compound  symmetry  method  remark  enthalpy of mixing ΔH$_{mix}$ from the Amm2 end members Fe$_3$CoPtNi and Fe$_3$CoPdNi [meV/atom]
Fe$_6$Co$_2$PdPtNi$_2$  Cm  r²SCAN  doubtful: it includes the strain energy of another functional's geometry  -2.639